Simulation summary

Compound  System  Theory  Remark  ΔG⦵ at 25 °C [kJ mol⁻¹]
the aqueous conversion of [Cu(C6H4N3)(H2O)] (linear, singlet, ligand bound by 1 ring N) to [Cu(C6H5N3)(OH)] (linear, singlet, ligand bound by 1 ring N, protonated at ring N)  balanced by liquid water; ligand, in any protonation state: benzotriazole  r2SCAN-D4/SMD//B3LYP-D4 with no outer waters  not checked against measurements  1.0